{"compound": "MoPt2Si3 contact on CdS(0001)", "method": "DFT (r2SCAN)", "interfacial energy σ [J m-2]": 0.92}